DFT results

formula; space group; theory; result
Y4C2BiSb; P-6m2; DFT-r2SCAN; "electron occupation of the 4d subshell per yttrium atom 1.9; electron occupation of the 2p subshell per carbon atom 3.4; centre of gravity of the occupied C 2p states with respect to the Fermi energy -1.77 eV; electron occupation of the 6s subshell per bismuth atom 1.7; centre of gravity of the occupied Bi 6s states with respect to the Fermi energy -11.03 eV; electron occupation of the 6p subshell per bismuth atom 3.5"
C17H13NOS2; P-1; r2SCAN+rVV10; "absolute value of the nuclear quadrupole coupling constant of nitrogen 3.03 MHz; highest N NQR frequency 2.40 MHz"